{"formula": "LiMgCl2Br", "sg": "P2_1/m, no. 11", "xc": "PBEsol", "enthalpy of formation [eV per atom]": -1.82}
{"formula": "alpha-niobium subcarbide", "sg": "Pnma, no. 62", "case": "C-site B, 1 in every 8 substituted", "xc": "r²SCAN+D3(BJ)-ATM", "energy of substitution [eV]": 0.99}